r2SCAN run on diamond cubic Si (Fd-3m, cubic), Sn_Si-Bi_Si, charge state +1 (remark: such values missed their lab check; one k-point can split like atoms by about 0.3 eV; the frozen core may make Si's shifts 10 to 20% too large) finished: initial-state E_B(defective) − E_B(pristine) for Si 2p, averaged over 3 atoms 3.1 Å from the defect center = 0.23 eV, initial-state E_B(defective) − E_B(pristine) for Si 2p, averaged over 3 atoms 3.3 Å from the defect center = 0.58 eV, initial-state E_B(defective) − E_B(pristine) for Si 2p, averaged over 5 atoms 4.1 Å from the defect center = 0.33 eV, initial-state E_B(defective) − E_B(pristine) for Si 2p, averaged over 3 atoms 4.9 Å from the defect center = 0.21 eV, initial-state E_B(defective) − E_B(pristine) for Si 2p, averaged over 3 atoms 5.0 Å from the defect center = 0.29 eV